When a surface Mg atom (bonded to 3 O, and to F of the adsorbate; 0.6 Å above the adsorbate-free surface's top heavy atom) beside reacted XeF2 (split into Xe (with no bond to the surface) and 2 × F (on Mg)) on clean MgO(100) (coverage 0.71 per nm²) is calculated with r²SCAN ΔSCF on r²SCAN+rVV10 geometries (remark: its lab check passed, but had no case like this; other products may be lower), the Mg 2p3/2 chemical shift referenced to the substrate's own Mg 2p3/2 line is 1.23 eV, the ΔBE_initial(Mg 2p3/2) vs. substrate peak is 0.81 eV and the Mg 2p3/2 XPS shift due to final-state effects, measured from the substrate's own peak is 0.42 eV.